{"formula": "ZrTa7Al4C4", "sg": "Cm, #8", "xc": "HSE06", "remark": "doubtful: it includes the strain energy of another functional's geometry", "energy of mixing from Ta2AlC and Zr2AlC in the P63/mmc structure [meV/atom]": -8.069}
{"formula": "RhSn4", "sg": "Ccce, #68", "xc": "PET-OMAD-S (machine-learned potential)", "lowest optical phonon at the zone centre (negative if imaginary) [cm⁻¹]": 50.60}
{"formula": "RhAg2In", "sg": "P4/mmm, #123", "xc": "mBEEF", "density of states within about 0.4 eV of the Fermi level [states/eV per atom]": 0.273}
{"formula": "MgCd2ZnO4", "sg": "C2/m, #12", "xc": "r2SCAN", "volume [Å³/atom]": 11.2}
{"formula": "PdIn2(100) surface", "sg": "Fddd, #70", "case": "8.2 Å thick film", "xc": "vdW-DF3-opt2", "calculated band gap [eV]": 0.00}
{"formula": "YAlGe", "sg": "I4/mmm", "case": "Ga substituting for Al, 1 in 10", "xc": "HSE06", "substitution energy [eV]": 0.15}
{"formula": "HfPt4S4Se6", "sg": "Cm, #8", "case": "ultrathin sheet, 1-layer", "xc": "rVV10", "hole mass (harmonic mean over directions) [m_e]": 0.254}
{"formula": "Mg2ZnTe3", "sg": "Cc, #9", "xc": "PBEsol", "volume [Å³/atom]": 31.5}
{"formula": "RhPt3Sb8", "sg": "R-3, #148", "case": "point defect v_Pt[0], 24-site supercell, all Δμ = 0 relative to the elemental phases", "xc": "OFR2", "remark": "doubtful: it includes the strain energy of another functional's geometry", "formation energy [eV]": 3.44}
{"formula": "RhHg2", "sg": "P4/mmm, #123", "case": "point defect v_Rh[0], 24-atom simulation cell", "xc": "r2SCAN", "mean outward shift of the defect site's first shell of neighbours [Å]": -0.047, "largest shift of a host atom [Å]": 0.066}
{"formula": "Ti4AuSbN2", "sg": "P-6m2, #187", "case": "point defect Pb_Sb, site fraction 1/4", "xc": "vdW-DF2", "remark": "doubtful: it includes the strain energy of another functional's geometry", "substitution energy [eV]": 0.35}
{"formula": "BaSrSbCl", "sg": "R3m, #160", "xc": "r2SCAN", "lattice constant a [Å]": 4.884, "lattice constant c [Å]": 21.84, "density [g/cm³]": 4.220, "mean distance to the nearest neighbour [Å]": 3.321, "mean distance from Sb to its 6 nearest neighbours [Å]": 3.323}
{"formula": "Mn2Co2Ni5", "sg": "C2/m, #12", "xc": "r2SCAN", "volume [Å³/atom]": 11.3}
{"formula": "AgCuF6", "sg": "R-3, #148", "case": "point defect Au_Cu, site fraction 1/4", "xc": "r2SCAN", "remark": "doubtful: two programs disagree under PBEsol", "largest spin moment on one atom [μB]": 1.027}
{"formula": "AuInSn2", "sg": "R3m, #160", "xc": "PBEsol", "density of states within about 0.2 eV of the Fermi level [states/eV per atom]": 0.429, "mean Fermi velocity [10⁵ m/s]": 9.497}
{"formula": "YTaGe", "sg": "P4/nmm, #129", "xc": "LDA", "density of states within about 0.2 eV of the Fermi level [states/eV per atom]": 1.005}
{"formula": "ScCuSnS3", "sg": "Cmc21", "case": "(110) surface, 7.2 Å film", "xc": "r2SCAN", "ionization potential [eV]": 5.21}
{"formula": "Hf2AsP(10-10) surface", "sg": "R-3m, #166", "case": "4.3 Å thick film", "xc": "MACE-MPA-0 (machine-learned potential)", "surface energy [J/m2]": 1.28}
{"formula": "ScHf2Rh4Zn", "sg": "R-3m, #166", "case": "point defect Al_Zn, site fraction 1/4", "xc": "HSE06", "density of states within about 0.4 eV of the Fermi level [states/eV per atom]": 0.450}
{"formula": "La2PbTiO6", "sg": "R3", "xc": "HSE06", "calculated widest gap near the Fermi level [eV]": 3.652, "calculated gap between filled and empty levels [eV]": 3.652}
{"formula": "potassium bisulfide", "sg": "Pmc21, #26", "xc": "PBEsol", "lattice constant a [Å]": 8.451, "lattice constant b [Å]": 4.666, "lattice constant c [Å]": 9.320, "density [g/cm³]": 1.304, "mean distance to the nearest neighbour [Å]": 1.954, "mean distance from K to its 8 nearest neighbours [Å]": 3.322, "experiment": "KHS (B22, R-3m): density 1.71 g/cm³"}
{"formula": "Sc2Ni12P7", "sg": "P-6, #174", "case": "point defect v_P[0] (3-fold site), 42-atom simulation cell", "xc": "PBEsol", "density of states within about 0.4 eV of the Fermi level [states/eV per atom]": 0.558}
{"formula": "Sr5Cu2O8", "sg": "I4/mmm, #139", "xc": "PBEsol+DMFT", "largest lasting moment of a d shell in the paramagnet [μB]": 0.000, "largest instantaneous moment of a d shell [μB]": 0.808}
{"formula": "Au3Sn3Bi(0001) surface", "sg": "R-3, #148", "case": "12.1 Å thick film", "xc": "PBEsol", "surface energy [J/m2]": 0.47}
{"formula": "K2Pt(110) surface", "sg": "Fm-3m, #225", "case": "10.6 Å thick film", "xc": "HISS", "ionization potential [eV]": 3.84}
{"formula": "ZrTiTe3", "sg": "P21/m", "xc": "LDA", "density of states within about 0.2 eV of the Fermi level [states/eV per atom]": 0.631}
{"formula": "Ta2Nb5", "sg": "C2/m, #12", "case": "point defect v_Ta[0], 28-atom simulation cell, Nb-rich chemical potentials", "xc": "mBEEF", "remark": "doubtful: it includes the strain energy of another functional's geometry", "formation energy [eV]": 3.16}
{"formula": "Sc3Cu2Ga3", "sg": "Cmcm, #63", "case": "point defect Hf_Sc (next to 4 Cu, 7 Ga and 4 Sc), site fraction 1/18", "xc": "PET-OMat-S (machine-learned potential)", "substitution energy [eV]": 0.32}
{"formula": "Sr2Pt4Si3", "sg": "I-4m2, #119", "xc": "PET-OMAD-S (machine-learned potential)", "volume [Å³/atom]": 19.0}
{"formula": "NaRuBi2O6", "sg": "R3, #146", "case": "point defect v_Bi[0] (site 1 of 2), 30-atom simulation cell", "xc": "SCAN", "density of states within about 0.4 eV of the Fermi level [states/eV per atom]": 0.491}
{"formula": "Sc7NiI12", "sg": "R-3, #148", "case": "point defect v_I[0] (site 1 of 2), 40-atom simulation cell", "xc": "PBEsol", "remark": "doubtful: the moment doesn't fit the electron count, so bands are partly filled on this k-mesh", "net spin moment of the cell [μB]": 1.243, "largest spin moment on one atom [μB]": 0.304}
{"formula": "Hf3Zr2C4N", "sg": "R-3m, #166", "case": "point defect v_C[0] (next to 6 Hf), 30-site supercell, all Δμ = 0 relative to the elemental phases", "xc": "PBEsol", "remark": "doubtful: it relaxed to a cell whose proportions differ from the given one's by over 8%", "formation energy [eV]": 1.25}